formula; functional; hole barrier from the film into the substrate [eV]; electron barrier from the substrate into the film [eV]
CdTe(110) (F-43m) with a ZrO₂(100) (P4₂/nmc) overlayer; r²SCAN+rVV10 with HSE06 band edges; -2.41; 1.99
CuInS₂(110) (I-42d) with a SiGe(110) (F-43m) overlayer; r²SCAN+rVV10 with HSE06 band edges; 0.924; 0.744